First-principles data

Q: What does AM05 give for monoclinic HfZr5C in Cm, monoclinic (remark: doubtful: it includes the strain energy of another functional's geometry)?
A: The ΔEf is -0.2 eV atom⁻¹.

Task: estimate the HISS result for triclinic ZnIn3AsTe4 in P1, triclinic.
Answer: S-wave velocity of the polycrystalline material 1.906 km s⁻¹ and θD from elastic constants 197.5 K